{"formula": "tetragonal Pb5STe4", "sg": "I4/mmm", "case": "at p = 3 GPa", "xc": "PET-MAD-S 1.6 (machine-learned potential)", "volume [Å³ per atom]": 31.4}